Simulation summary

MgAu<sub>7</sub> (space group Fm-3m)
functional: DFT (r2SCAN)
real part of the dielectric constant at a wavelength of 633 nm: -12
ε″(633 nm): 3.3

SrLa<sub>4</sub>Pt<sub>4</sub> (space group I4/m)
functional: DFT (r2SCAN)
real part of the dielectric constant at a wavelength of 633 nm: -8.8
ε″(633 nm): 11

Ag<sub>4</sub>Zn (space group Immm)
functional: DFT (r2SCAN)
real part of the dielectric constant at a wavelength of 633 nm: -17
ε″(633 nm): 3.8

Ta<sub>4</sub>SiC<sub>2</sub>As (space group P-6m2)
functional: DFT (r2SCAN)
real part of the dielectric constant at a wavelength of 633 nm: 0.86
ε″(633 nm): 27

Mg5Zn4Ga (space group P4/mmm)
functional: DFT (r2SCAN)
real part of the dielectric constant at a wavelength of 633 nm: -26
ε″(633 nm): 7.3

Y<sub>2</sub>NiRhGa<sub>4</sub> (space group Amm2)
functional: DFT (r2SCAN)
real part of the dielectric constant at a wavelength of 633 nm: -3.2
ε″(633 nm): 23

ordered Sc<sub>3</sub>In<sub>0.5</sub>Al<sub>0.5</sub> (space group P4/mmm)
functional: DFT (r2SCAN)
real part of the dielectric constant at a wavelength of 633 nm: -7.3
ε″(633 nm): 16

ThCu<sub>2</sub> (space group P6/mmm)
functional: DFT (r2SCAN)
real part of the dielectric constant at a wavelength of 633 nm: -17
ε″(633 nm): 17